Simulation summary

Compound  Symmetry  Case  Method  Remark  Substitution energy [eV]
Ta2TiZrN4  No. 25  Mo-on-Ti substitution, 1-in-4 replacement  PET-MAD-S 1.6 (machine-learned potential)  -  3.22
Sn3CdTe4  No. 123  Cu-on-Sn substitution (site 1 of 2), 1-in-12 replacement  r2SCAN+SOC  doubtful: it includes the strain energy of another functional's geometry  0.62
Pd2Si  P31m  Fe substituting for Pd (11-fold site), 1 in 18  MACE-MPA-0 (machine-learned potential)  -  1.39
Ga3As2Sb  No. 157  Te-on-As substitution (site 2 of 2), 1-in-12 replacement  r2SCAN+SOC  doubtful: it includes the strain energy of another functional's geometry  0.73
Cu2GeS3  No. 36  In-on-Ge substitution, 1-in-6 replacement  r2SCAN+D3(BJ)  doubtful: it includes the strain energy of another functional's geometry  -0.59
Ca2MgO3  P-3m1  Cu substituting for Mg, 1 in 4  r2SCAN+rVV10  -  4.97
Y5Si3  No. 193  Ta-on-Y substitution (15-fold site), 1-in-20 replacement  optB88-vdW  doubtful: it includes the strain energy of another functional's geometry  1.94
RhIr3  No. 123  Cu-on-Ir substitution (next to 12 Ir), 1-in-24 replacement  r2SCAN  -  0.44
Co8NbTi3  No. 8  Ag-on-Ti substitution (next to 12 Co and 4 Ti), 1-in-9 replacement  r2SCAN  -  1.72
Zn2Cd2S3Se  No. 38  P-on-S substitution (site 2 of 2), 1-in-12 replacement  LDA  doubtful: it includes the strain energy of another functional's geometry  2.39
InIr4La2As3  No. 115  Si-on-As substitution (8-fold site), 1-in-12 replacement  PBEsol  -  -0.27
Sn2Ru  No. 140  In-on-Sn substitution, 1-in-16 replacement  r2SCAN+SOC  doubtful: it includes the strain energy of another functional's geometry  0.06
Sr2Pd6Ge3  P31m  K substituting for Sr, 1 in 6  OFR2  doubtful: it includes the strain energy of another functional's geometry  2.06
Ti4IrCo  P4/mmm  Mg substituting for Ti (next to 4 Co, 1 Ir and 9 Ti), 1 in 16  r2SCAN  -  1.37
RhLa2CaBa  No. 10  Sc-on-Ca substitution, 1-in-6 replacement  r2SCAN+D3(BJ)-ATM  -  0.27
ordered Mg0.5Zn1.5Y  No. 164  La-on-Y substitution (site 3 of 3), 1-in-12 replacement  SOGGA  doubtful: it includes the strain energy of another functional's geometry  0.27
BaSrCl4  R-3m  O substituting for Cl (10-fold site), 1 in 16  r2SCAN  -  2.32
SiBi4Te7  No. 164  Sn-on-Bi substitution (site 1 of 2), 1-in-16 replacement  optB86b-vdW  doubtful: it includes the strain energy of another functional's geometry  0.03
Al3FeMn2  No. 123  Tl-on-Al substitution (13-fold site), 1-in-12 replacement  r2SCAN  -  2.77
Al3Ga3P5As  No. 3  Ge-on-Al substitution (next to 1 As and 3 P), 1-in-6 replacement  PET-OMAD-S+D3(BJ) (machine-learned potential)  -  0.98
orthorhombic TaLaO4  -  Au-on-Ta substitution, 1-in-4 replacement  HSE06  -  12.56
BiInS  -  Te-on-S substitution in a sheet, 1-in-12 replacement  r2SCAN+D3(BJ)+SOC  doubtful: it includes the strain energy of another functional's geometry  0.58
Ta2Si  No. 140  Pt-on-Si substitution, 1-in-8 replacement  BLYP  doubtful: it includes the strain energy of another functional's geometry  -0.21
ordered Hg0.25Zn0.75O  No. 31  F-on-O substitution (site 2 of 3), 1-in-16 replacement  PBEsol  doubtful  -0.97